Calculated properties

MGGAC gives KClF6 in No. 148 (remark: doubtful) a mean electron effective mass of 3.30 m_e.

mBJ predicts that K2Zn2AsSb in P-6m2 has a mean electron effective mass of 0.13 m_e.

HSE06 hybrid DFT gives K3RbAu2P2 in No. 6 a mean electron effective mass of 0.33 m_e.

rVV10 gives BiSb3Te4I4 in No. 156 a mean electron effective mass of 0.48 m_e.

DFT-LDA predicts that Al3NPAs in Imm2 has a mean electron effective mass of 0.17 m_e.

DFT (PBEsol) gives InGa4N5 in Imm2 a mean electron effective mass of 0.12 m_e.

r2SCAN meta-GGA gives GaAl4As4Sb in No. 119 a mean electron effective mass of 0.16 m_e.

DFT (PBEsol) gives Rb2AuCuS2 in No. 12 a mean electron effective mass of 0.33 m_e.

DFT (PBEsol) gives LuTlSSe in No. 187 a mean electron effective mass of 0.36 m_e.

MS-B86bl gives LiAg3TiS4 in No. 215 a mean electron effective mass of 1.96 m_e.

r2SCAN meta-GGA predicts that CsAuCaTe2 in No. 67 has a mean electron effective mass of 0.62 m_e.

TASK gives KIrS2 in No. 156 a mean electron effective mass of 0.56 m_e.